Calculated properties

Crystal & Symmetry & Method & Remark & Formation enthalpy [eV atom⁻¹] \\
\hline
rhombohedral TlSbPF & R3m & SevenNet-0 (machine-learned potential) & doubtful: it includes the strain energy of another functional's geometry & -0.75 \\
Ga4N2PAs & Imm2 & PBE+D3(BJ) & - & 0.54 \\